compound & symmetry & functional & result \\
\hline
YCuSe2 & C2/m & r2SCAN & average distance from Cu to its 4 nearest neighbors 2.457 Å \\
copper silver aluminum sulfide (CuAg2Al3S6) & C2 & r2SCAN & average distance from Cu to its 4 nearest neighbors 2.340 Å; average distance from Ag to its 4 nearest neighbors 2.514 Å \\